First-principles data

According to GFN1-xTB (tight binding), InGa2N3 [Cm] (-2% uniaxial strain along [010]) has an energy relative to the unstrained cell of 2.108 meV/atom and a uniaxial stress, positive in tension of -2.444 GPa.